Simulation summary

With ωB97M-V//ωB97X-D3(BJ), we obtain for gaseous ScCl3(OMe2) (name: trichloro(dimethyl ether)scandium) an energy of the relaxed cation relative to the cation at the neutral geometry of -0.94 eV.
With ωB97M-V//ωB97X-D3(BJ), we obtain for gaseous MoFCl3 (name: trichlorofluoromolybdenum) an energy of the relaxed cation relative to the cation at the neutral geometry of -0.27 eV and a ΔE for anion relaxation from the neutral equilibrium structure of -0.88 eV.
With ωB97M-V//ωB97X-D3(BJ), we obtain for gaseous CF3SO3H (name: trifluoromethanesulfonic acid) an energy of the relaxed cation relative to the cation at the neutral geometry of -1.11 eV.
Calculations on gaseous GaMe2(SH) (name: dimethyl(sulfanyl)gallium) with ωB97M-V//ωB97X-D3(BJ) yield an energy of the relaxed cation relative to the cation at the neutral geometry of -0.60 eV.
Calculations on gaseous HfCpF (name: (cyclopentadienyl)fluorohafnium) with ωB97M-V//ωB97X-D3(BJ) (remark: spin-contaminated; not a one-electron transition, so may not be a spectrum's first strong band) yield an energy of the relaxed cation relative to the cation at the neutral geometry of -0.41 eV.
Calculations on gaseous Ru(OAc)2 (name: bis(acetato)ruthenium) with ωB97M-V//ωB97X-D3(BJ) yield an energy of the relaxed cation relative to the cation at the neutral geometry of -0.23 eV and a ΔE for anion relaxation from the neutral equilibrium structure of -0.12 eV.
Calculations on gaseous RhCl(PF3) (name: chloro(trifluorophosphine)rhodium) with ωB97M-V//ωB97X-D3(BJ) (remark: a ground state's spin is unsure) yield an energy of the relaxed cation relative to the cation at the neutral geometry of -1.15 eV and a ΔE for anion relaxation from the neutral equilibrium structure of -0.34 eV.
With ωB97M-V//ωB97X-D3(BJ), we obtain for gaseous SnCl3 (name: tin trichloride) an energy of the relaxed cation relative to the cation at the neutral geometry of -0.99 eV and a ΔE for anion relaxation from the neutral equilibrium structure of -0.77 eV.
Calculations on gaseous iPrNH2 (name: isopropylamine) with ωB97M-V//ωB97X-D3(BJ) yield an energy of the relaxed cation relative to the cation at the neutral geometry of -0.70 eV.
Calculations on gaseous P(NH2) (name: amidophosphorus) with ωB97M-V//ωB97X-D3(BJ) (remark: a ground state's spin is unsure) yield an energy of the relaxed cation relative to the cation at the neutral geometry of -0.30 eV and a ΔE for anion relaxation from the neutral equilibrium structure of -0.04 eV.
Calculations on gaseous MnCl(CO)3 (name: tricarbonylchloromanganese) with ωB97M-V//ωB97X-D3(BJ) yield an energy of the relaxed cation relative to the cation at the neutral geometry of -2.34 eV and a ΔE for anion relaxation from the neutral equilibrium structure of -0.27 eV.
Calculations on gaseous CH2FI (name: fluoroiodomethane) with ωB97M-V//ωB97X-D3(BJ) yield an energy of the relaxed cation relative to the cation at the neutral geometry of -0.07 eV.
With ωB97M-V//ωB97X-D3(BJ), we obtain for gaseous SnH2Et2 (name: diethyldihydridotin) an energy of the relaxed cation relative to the cation at the neutral geometry of -0.85 eV.
With ωB97M-V//ωB97X-D3(BJ), we obtain for gaseous SnH2(NH3) (name: amminedihydridotin) an energy of the relaxed cation relative to the cation at the neutral geometry of -0.50 eV.
With ωB97M-V//ωB97X-D3(BJ), we obtain for gaseous PS2 (name: phosphorus disulfide) (remark: spin-contaminated) a cation energy change on optimisation from the neutral molecule's geometry (cation isomerises) of -0.97 eV.
Calculations on gaseous Re(OH)4 (name: tetrahydroxorhenium) with ωB97M-V//ωB97X-D3(BJ) (remark: spin-contaminated) yield an energy of the relaxed cation relative to the cation at the neutral geometry of -1.49 eV.